Calculated properties

HfZrO4 in Pc, interstitial B, an ordered alloy, in the lowest form on its migration path | DFT-r2SCAN (remark: a rival form or path lies close; not checked against measurements) | lowest eigenvalue of the elastic dipole tensor in charge state -1, with the Fermi level at the VBM (positive for lattice expansion) -1.2 eV | median eigenvalue of Pij for q = -1 and EF = Ev (positive = lattice expansion) 10.7 eV | highest principal component of the elastic dipole tensor, P_max (charge state -1, Fermi level at the valence band maximum, positive for expansion of the host) 19.3 eV
single F-for-O substitution in an amorphous oxide with cation composition In:Ga:Zn = 3:1:2, charge -1, as a fluoride ion, with two electrons trapped near it, with F bonded to In at 2.16 Å, In at 2.26 Å, In at 2.39 Å | DFT-r2SCAN (remark: a learned potential made the glass; in a larger cell the conduction band may take its electrons) | harmonic wavenumber of the highest localised defect vibration (host immobilised) 348 1/cm | Bader charge of that F -0.81 e
fluorine adatom on free-standing single-layer 1T-ZrS₂ | r2SCAN+rVV10 + SOC (remark: a shallow level, mostly set by the cell's size; depends on the cell's size; one charge is never the lowest in HSE06 (negative U); such values missed their lab check) | (0/-) CTL above the VBM 0.20 eV | (0/-) CTL below the CBM 1.30 eV | (0/-1) charge transition level relative to the vacuum level -6.56 eV
F-terminated Si(100)-(2×1) (one F per dimer atom), etch step (*Si)2(*SiF)SiF + NH3(g) → (*Si)2(*SiF)Si(NH2) + HF(g) (NH3 replacing F), in-plane cell area of 1.18 nm² | r2SCAN+rVV10 | interatomic distance between the newly bonded Si and N atoms in the product 1.71 Å
SiC in F4̄3m, cubic, three-layer twin on (111), both interfaces combined, period 53 Å | TASK on r2SCAN geometries (remark: not checked against measurements; a shift away from the gap comes only from the repetition; not converged with the faults' spacing) | calculated BGN 0.022 eV | valence band maximum relative to that of the perfect crystal 0.060 eV | ΔEc relative to the perfect crystal (positive = higher in energy) 0.038 eV
single Si adatom on bare CoSi2(111), ending in a Si-Co-Si trilayer | rev-vdW-DF2 (remark: the same calculation in r2SCAN+rVV10 missed its lab check on barriers) | lowest hopping diffusion barrier 0.570 eV
an N dangling bond (backed by two Si) with added H near the interface of Si3N4 on Si(001), 0.1 Å into the Si from interface 2 | DFT-HSE06 (remark: one site in one model; shallow levels aren't counted; a lower structure may be missing) | stable charge state throughout the Si band gap 0.00 e
amorphous InGaZnO4 of low density (4.75 g/cm³), In atom (bonded to 5 O; 2.68 Å from the defect) at interstitial H (charge -1; as a hydroxyl; nearest metals Zn at 2.6 Å, In at 2.7 Å, Ga at 2.7 Å, Zn at 2.8 Å and Ga at 2.9 Å) | DFT-r2SCAN (remark: such values missed their lab check, which had only other elements; a learned potential made the glass; metals trap two of the electrons, and in HSE06 such forms are almost never as stable as charge +1; includes a lasting rearrangement of the glass) | ¹¹⁵In C_Q 127 MHz | EFG asymmetry parameter η 0.78
asymmetric 22.6° grain boundary (13 -11 3)/(7 13 -9) (Σ13) in fcc Cu | DFT-PBEsol (remark: not checked against measurements) | grain boundary energy per unit area 0.82 J/m²
the gas-phase dissociative ionization e⁻ + SiMe3(OMe) → SiMe2(OMe)⁺ + CH3 + 2 e⁻ | B2GP-PLYP-D3(BJ)//ωB97X-D3(BJ) (remark: not checked against measurements) | thermodynamic threshold energy at 0 K 9.81 eV
SiH₃Br(ads) on hex. MoSi₂(101̄1) (Si-term.) | optB88-vdW//rev-vdW-DF2 (remark: the same calculation in rev-vdW-DF2 missed its lab check) | ΔE_ads (negative for stable adsorption) -0.47 eV | formation energy (gas-phase references: SiH₄, HBr, H₂) -1.23 eV
W(110) (bare) against a-Si₃N₄ terminated by NH₂ at 4.3 per nm² and NH at 4.3 per nm², initial uptake of HfCl4 after the inhibitor HCOOH (100 Pa; a layer with a one-molecule gap in each cell wherever it stays), gas-phase precursor at a pressure of 10 Pa | transition-state theory on r2SCAN+rVV10 (no better than guessing on published processes) (remark: this method missed its lab check on sticking probabilities; first steps on ideal surfaces, not a film's selectivity; one patch of a glass that a learned potential made; the limits are for a further step that takes 1 s or no time; the slab has a lower form; this approach missed its lab check on selectivity; uptake on Si3N4 is rough; uptake on W(110) is rough) | lower limit of log_10[R_uptake(W(110))/R_uptake(Si₃N₄)] at 250 °C -9.7 | maximum log10 ratio of uptake rates, W(110) over Si₃N₄, at 250 °C (upper bound) 4.8